Calculated properties

TM gives strontium silver bismuth antimonide (Sr2Ag4BiSb3) [C222] a density of states within about 0.4 eV of the Fermi energy of 0.247 states/eV per atom.
optB88-vdW gives a neutral Sc vacancy (site 3 of 3) in Sc3HfSn2C2 [P3m1] (32-atom cell) a density of states within about 0.4 eV of the Fermi energy of 0.374 states/eV per atom.
optB88-vdW predicts that YNb2Ru3 intermetallic [P4/mmm] has a density of states within about 0.4 eV of the Fermi energy of 0.846 states/eV per atom.
DFT-HSE06 gives Ti2Ni3CuAl2 [P3m1] a density of states within about 0.4 eV of the Fermi energy of 0.376 states/eV per atom.
DFT-r2SCAN predicts that ZnGa3Al12 intermetallic [P4/mmm] has a density of states within about 0.4 eV of the Fermi energy of 0.379 states/eV per atom.
DFT-PBEsol gives a neutral Mo vacancy (next to 8 Nb) in Nb4Mo5 [P-3m1] (36-atom cell) a density of states within about 0.4 eV of the Fermi energy of 0.624 states/eV per atom.
r²SCAN+SOC gives a neutral lanthanum-site vacancy (V_La) (12-fold site) in lanthanum palladium germanide (La2Pd5Ge2) [P4/mmm] (36 atoms/cell) a density of states within about 0.4 eV of the Fermi energy of 0.509 states/eV per atom.
r²SCAN+SOC predicts that Ta substituting for W in MgWRh2 [P4/mmm] (1 in 8) has a density of states within about 0.4 eV of the Fermi energy of 0.537 states/eV per atom.
EV93 gives TaMoS2Se2 [P2/m] a density of states within about 0.4 eV of the Fermi energy of 0.495 states/eV per atom.
HSEsol predicts that a neutral iridium-site vacancy (V_Ir) in CaIrNi intermetallic [C2/m] (36 atoms/cell) has a density of states within about 0.4 eV of the Fermi energy of 0.453 states/eV per atom.
DFT-HSE06 gives a substitutional antimony impurity at the silicon site (Sb_Si) in cobalt silicide (Co3Si) [P6_3/mmc] (1 in every 6 substituted) a density of states within about 0.4 eV of the Fermi energy of 0.510 states/eV per atom.
DFT-PBEsol gives a substitutional palladium impurity at the antimony site (Pd_Sb) in famatinite Cu3SbS4 (1 in every 4 substituted) a density of states within about 0.4 eV of the Fermi energy of 0.405 states/eV per atom.
DFT-HSE06 gives V2Pd5Au intermetallic [I4/mmm] (remark: not the ground state) a density of states within about 0.4 eV of the Fermi energy of 0.249 states/eV per atom, a spin polarisation near the Fermi level of 22.33 % and a largest atomic spin magnetic moment of 2.008 μB.
DFT (LDA) gives ordered PtSe0.25S0.75 [Pm-3m] a density of states within about 0.4 eV of the Fermi energy of 0.498 states/eV per atom.
DFT-PBEsol predicts that FeNi5 intermetallic [Amm2] has a density of states within about 0.4 eV of the Fermi energy of 1.162 states/eV per atom, a spin polarisation near the Fermi level of -58.71 % and a largest atomic spin magnetic moment of 2.661 μB.
DFT-HSE06 gives niobium molybdenum chromium nitride (Nb2MoCrN4) [C2/m] a density of states within about 0.4 eV of the Fermi energy of 0.129 states/eV per atom and a largest atomic spin magnetic moment of 2.535 μB.
DFT-PBEsol predicts that S substituting for N in Ba3FeN3 [P63/m] (1 in 12) has a density of states within about 0.4 eV of the Fermi energy of 0.421 states/eV per atom, a spin polarisation near the Fermi level of 2.47 %, a total spin magnetic moment of the cell of 1.198 μB and a largest atomic spin magnetic moment of 1.341 μB.
HSE03 predicts that a substitutional niobium impurity at the zirconium site (Nb_Zr) (15-fold site) in zirconium iridium nitride (Zr3IrN) [Cmcm] (1 in every 18 substituted) has a density of states within about 0.4 eV of the Fermi energy of 0.428 states/eV per atom.
r²SCAN+D3(BJ) predicts that Mg3Sc4Cu intermetallic [P4/mmm] has a density of states within about 0.4 eV of the Fermi energy of 0.885 states/eV per atom.
DFT-r2SCAN gives delta-Sb2Te a density of states within about 0.4 eV of the Fermi energy of 0.156 states/eV per atom.
TASK gives C3 Mo5 N4 Ta2 [P-6m2] a density of states within about 0.4 eV of the Fermi energy of 0.385 states/eV per atom.
DFT-PBEsol predicts that a neutral molybdenum-site vacancy (V_Mo) (14-fold site) in TaMo intermetallic [P4/nmm] (32 atoms/cell) has a density of states within about 0.4 eV of the Fermi energy of 0.791 states/eV per atom.
r²SCAN+D3(BJ)-ATM predicts that Mg7In intermetallic [Fm-3m] (remark: doubtful) has a density of states within about 0.4 eV of the Fermi energy of 0.369 states/eV per atom.
TM gives NbAuIn intermetallic [P6_3/mmc] a density of states within about 0.4 eV of the Fermi energy of 0.897 states/eV per atom.